Calculated properties

According to r²SCAN, cubic UFe4P12 (Im-3, cubic) has a K0 of 171 GPa.